Calculated properties

- bare Cu(100), ordered monolayer of the carboxylic acid C8H8O2 (R-COOH → RCOO* + ½ H2, R = benzyl), 3.94 molecules per nm², 2 per cell: BEEF-vdW on rev-vdW-DF2 geometries (remark: this kind of calculation missed its lab check; such changes were mostly too negative) change in work function on coating -0.46 eV
- adsorbate-free monoclinic HfO2(-111) surface, ordered monolayer of the carboxylic acid C12H25NO2 (R-COOH → RCOO* + H*, R = 11-aminoundecyl, H* on a surface anion), 2.29 molecules per nm², 1 per cell: rev-vdW-DF2 (remark: this kind of calculation missed its lab check; such changes were mostly too negative) change in work function on coating (the step in the vacuum level, with no band bending) -2.02 eV
- adsorbate-free Au(111) surface, ordered monolayer of the sulfonic acid C10H5F17O3S (R-SO3H → RSO3* + ½ H2, R = 1H,1H,2H,2H-perfluorodecyl), 3.43 molecules per nm², 1 per cell: r2SCAN+rVV10 on rev-vdW-DF2 geometries (remark: this kind of calculation missed its lab check; such changes were mostly too negative; without the herringbone reconstruction) change in work function on coating 1.42 eV
- adsorbate-free AlN(10-10), ordered monolayer of the carboxylic acid C12H24O2 (R-COOH → RCOO* + H*, R = undecyl, H* on a surface anion), 3.24 molecules per nm², 1 per cell: BEEF-vdW on rev-vdW-DF2 geometries (remark: this kind of calculation missed its lab check; such changes were mostly too negative) change in work function on coating (the step in the vacuum level, with no band bending) -1.38 eV